First-principles data

Crystal	Case	Theory	Remark	Defect level (+1/0) above EV of a-InGaZn4O7 [eV]
nitrogen on the oxygen site near the interface of a-Al2O3 on a-InGaZn4O7	6.4 Å deep in a-InGaZn4O7, measured from interface 1	HSE06	one site in one model; a metastable level; the glass itself may hold the carrier; includes a wider rearrangement of the stack; this method missed its lab check	2.05